Computed values

1. cubic strontium titanate, (001) in-plane biaxial strain of +4.5%: LDA strain energy 54.56 meV/atom, average in-plane stress (tensile positive) 15.38 GPa
2. MoPt2-type Pt₂V, (100) in-plane biaxial strain of +2.4%: PET-OMat-S (machine-learned potential) strain energy 22.33 meV/atom, average in-plane stress (tensile positive) 9.924 GPa